Computed values

Crystal  Symmetry  Theory  Result
LiTlPdF6  P42nm  r2SCAN meta-GGA  conduction-band density-of-states effective mass 0.70 m0; NC (300 K) 1.5e+19 cm^-3; energy separation to the next conduction band of the same spin 0.32 eV; hole effective mass 18 m0; valence-band density-of-states effective mass 14 m0; effective density of states at the valence band edge at 300 K 1.3e+21 cm^-3
NaHP2O6  No. 15  r2SCAN meta-GGA  conduction-band density-of-states effective mass 0.56 m0; NC (300 K) 1.1e+19 cm^-3; energy separation between the two lowest conduction bands 2.18 eV; hole effective mass 19 m0; valence-band density-of-states effective mass 23 m0; effective density of states at the valence band edge at 300 K 2.7e+21 cm^-3